Computed values

r²SCAN + transition-state theory with a kT/h prefactor run on near-interface Si dangling bond (back bonds: 2 Si, 1 O) in SiO2 on Si(001), 1.2 Å into the Si from interface 1, total charge 0, reaction: Si-H + HF → Si-F + H2 (remark: one path at one site in one model; the reactants have a lower arrangement; not checked against measurements) finished: log10 of the zero-point-corrected forward rate per second (at 125 °C) = 1.6, log10 of the zero-point-corrected forward rate per second (at 400 °C) = 6.5